At the binary-encounter-Bethe (BEB) theory on G0W0 levels//ωB97X-D3(BJ) level, gaseous AsOCl2 (name: dichlorooxoarsenic) (remark: not checked against measurements) shows a total EI cross section (100 eV) of 11.1 Å², a total EI cross section (200 eV) of 8.72 Å², a total EI cross section (500 eV) of 5.08 Å² and a total EI cross section (1000 eV) of 3.06 Å².